Computed values

Calculations on Ra8In8O19 in Cm with HSE06 yield a calculated band gap including spin-orbit coupling of 2.10 eV, a volumetric mass density of 7.99 g cm⁻³ and an energy above the convex hull of competing phases of 18 meV atom⁻¹. With r2SCANh, we obtain for Mg7CdZn24O32 in P1 a calculated band gap including spin-orbit coupling of 2.59 eV, a volumetric mass density of 5.17 g cm⁻³ and an energy above the convex hull of competing phases of 29 meV atom⁻¹. Calculations on Mg15ZnGe8Si8N32 in P1 with r2SCANh yield a calculated band gap including spin-orbit coupling of 3.87 eV, a volumetric mass density of 3.97 g cm⁻³ and an energy above the convex hull of competing phases of 54 meV atom⁻¹. With B3LYP, we obtain for Si16TeS31 in C2 a calculated band gap including spin-orbit coupling of 3.91 eV, a volumetric mass density of 2.23 g cm⁻³ and an energy above the convex hull of competing phases of 78 meV atom⁻¹.